Simulation summary

Al<sub>3</sub>YSrO<sub>7</sub> (Cmm2, no. 35) | r2SCAN (remark: signs depend on the cell's orientation) | electro-optic tensor element r<sub>33</sub> 0.69 pm/V | electro-optic tensor element r<sub>13</sub> 0.46 pm/V | electro-optic tensor element r<sub>51</sub> 0.22 pm/V | electro-optic tensor element r<sub>23</sub> 0.18 pm/V | electro-optic tensor element r<sub>42</sub> -0.17 pm/V